Formula	System	Theory	Distance r(Y–Si) to the nearest Si (counting atoms neighbouring Y or its initial position) [Å]	Longitudinal spring constant between yttrium and its nearest silicon atom among the neighbors of its relaxed and initial positions [eV/Å²]	2nd shortest Y–Si distance, counting neighbors of Y and of its unrelaxed position [Å]	k$_{stretch}$(Y–Si) for the 2nd nearest Si neighbouring Y or its starting site [eV/Å²]	Length of each of the 2 shortest Y–C contacts, counting neighbors of Y and of its unrelaxed position [Å]	Longitudinal force constant between Y and each of the 2 nearest C atoms neighboring it or its starting site [eV/Å²]
4H-silicon carbide	Y replacing C, 4H polytype, C k site, charge state +2, 1 unpaired electron, Y relaxed off-site	r²SCAN	2.36	14.7	2.37	17.6	2.46	5.3